| crystal | space group | case | theory | remark | result |
|---|---|---|---|---|---|
| Mo3TaS4Se4 | - | free-standing 2D crystal | r2SCAN+SOC | doubtful | work function 5.6 eV |
| In2Ti3 | R-3m | - | TM | - | density of states within about 0.2 eV of the Fermi level 0.853 states/eV per atom; spin polarisation near the Fermi level -30.07 %; largest spin moment on one atom 0.622 μB |
| GaIr2Ca2Si | P4mm | Na substitutional on Ca (Na_Ca) (8-fold site), site fraction 1/8 | SOGGA | - | density of states within about 0.4 eV of the Fermi level 0.381 states/eV per atom |
| Y3As2PO12 | C222 | - | hybrid DFT (HSE06) | doubtful: the cell and its end members may not have kept one structure | energy of mixing from YPO4 and YAsO4 in the P6222 structure 1.946 meV/atom |
| Mo | Im-3m | Na substituting for Mo, 1 in 32 | DFT (PBEsol) | doubtful | substitution energy 3.2 eV |
| TiS | P63/mmc | F substituting for S, 1 in 18 | HISS | - | density of states within about 0.4 eV of the Fermi level 0.362 states/eV per atom |
| Nb2PtRh5 | Fmm2 | close pair | DFT (PBEsol) | doubtful: the average over energy may be far from the value at the Fermi level itself, and can even change the other way | density of states within about 0.4 eV of the Fermi level 0.586 states/eV per atom |
| NiTiSc(0 0 1) slab | Pnma | 3.7 Å thin film | hybrid DFT (HSE06) | - | density of states within about 0.2 eV of the Fermi level 0.688 states/eV per atom |